DFT results

| Compound | Case | Theory | Remark | Result |
|---|---|---|---|---|
| reaction of aqueous HF with Ge(GeH3)2(SiH3)-H (a cluster model of SiGe) that breaks the Ge-H bond | 3 additional explicit water molecules, 1 M etchant, direct pathway without adduct formation | r2SCAN-D4/SMD//B3LYP-D4 | this method missed its lab check; the change with temperature is unreliable; ωB97M-V's barriers for Ge and SiGe are far above those from measured etch rates | log10 of the Eyring rate per bond in s⁻¹ (80 °C, 1 mol/L of etchant) -8.1 |
| Ti-O bond breaking by F⁻(aq) in TiO2 modeled as a TiF3-OTi(OH)3 cluster | 3 extra explicit H2O, [etchant] = 1 M, incoming ligand coordinates to the metal first | PBE0-D3(BJ)/SMD//B3LYP-D4 | this method missed its lab check; the change with temperature is unreliable; the metal has fewer neighbors than in many solids, so may react far more easily than its film; the metal may hold too few waters; ωB97M-V's barriers on metals are below measured ones; forms with a further bridge, which can be much lower, were left out | log10 of the Eyring rate per bond in s⁻¹ (80 °C, 1 mol/L of etchant) 6.1 |
| the aqueous cleavage of the Sn-O bond of Sn(CH3)(OH)2-OSn(OH)2CH3 (a cluster model of a tin-oxo resist) by HO2⁻ (keeping its O-O bond) | 3 further explicit waters, etchant at 1 mol/L, a path on which the metal first binds the new group | PBE0-D3(BJ)/SMD//B3LYP-D4 | this method missed its lab check; the change with temperature is unreliable; rough, as its top isn't a saddle; the metal has fewer neighbors than in many solids, so may react far more easily than its film; the metal may hold too few waters; ωB97M-V's barriers on metals are below measured ones; forms with a further bridge, which can be much lower, were left out | log10 of the Eyring rate per bond in s⁻¹ (80 °C, 1 mol/L of etchant) 8.3 |
| breaking of the Si–O bond in the SiO2 model compound Si(OH)3-OSiH3 by HF combined with ethanoic acid under aqueous conditions | associative reaction path, 1 M etchant as a preformed complex, 3 added explicit waters | PBE0-D3(BJ)/SMD//B3LYP-D4 | this method missed its lab check; the change with temperature is unreliable | log10 of the Eyring rate per bond in s⁻¹ (80 °C, 1 mol/L of preassociated etchant) 4.3 |